DFT results

formula  method  remark  maximum C-C bond length within the adsorbate [angstrom]  longest intra-adsorbate C-O bond length [angstrom]  internal O-Si bond length of the adsorbate [angstrom]  longest intra-adsorbate Si-H bond length [angstrom]
SiH3OC(CH3)(CHC(CH3)(O)) adsorbed on Ni/Si-terminated NiSi(010) (axes b < a < c)  rev-vdW-DF2  a lower, chelated state may have been missed  1.56  1.50  1.67  1.73